{"compound": "O vacancy near the interface of m-HfO₂(001) on a-SiO₂", "system": "d = 3.5 Å from interface 2 into the monoclinic HfO₂ layer, site with 3 Hf nearest neighbours", "method": "DFT-HSE06", "remark": "one site in one model; this method missed its lab check", "ε(0/-1) − E_VBM (monoclinic HfO₂) [eV]": 5.38, "(0/-1) charge-state transition energy measured downward from the bottom of the monoclinic HfO₂ conduction band [eV]": 0.30, "0/-1 trap level above the valence band edge of amorphous SiO₂ [eV]": 5.98, "trap depth below the conduction band of amorphous SiO₂, 0/-1 transition [eV]": 1.49, "ε(-1/-2) − E_VBM (monoclinic HfO₂) [eV]": 5.44, "(-1/-2) charge-state transition energy measured downward from the bottom of the monoclinic HfO₂ conduction band [eV]": 0.24}